Computed values

calcium fluorotitanate (010) surface in C2/m, #12, 11.6 Å film
functional: HSE06 hybrid DFT
specific surface energy: 0.52 J m⁻²

IrPd3As8 (0001) surface in R-3, #148, 10.4 Å film
functional: r2SCAN+SOC
density of states N(E) averaged over approximately EF ± 0.2 eV: 0.470 states/eV per atom

HfW3N2 in P4mm, C substituting for N (next to 4 Hf and 2 W), 1 in 8
functional: r2SCAN meta-GGA
energy of substitution: 1.84 eV

Mg2TaN3 in C2/c, #15
functional: HSE06 hybrid DFT
unit cell dimension a: 9.456 angstrom
b lattice parameter: 6.156 angstrom
unit-cell edge length c: 5.674 angstrom
calculated density: 6.152 g/cm3
mean NN distance: 2.005 angstrom
lattice angle β of the conventional cell: 117.4 °

Rb2ZnGe in Cmcm, #63
functional: r2SCAN+SOC
CBM effective mass: 0.35 m_0

γ-H4NBr, two-dimensional (2D) nanosheet, 2 layers
functional: DFT-LDA
CBM depth below vacuum: 3.05 eV

CsO in Cmce, P substituting for O, 1 in 16
functional: DFT-LDA
calculated occupied-unoccupied gap: 0.049 eV

V2W in Fd-3m
functional: rev-vdW-DF2
density of states N(E) averaged over approximately EF ± 0.4 eV: 0.694 states/eV per atom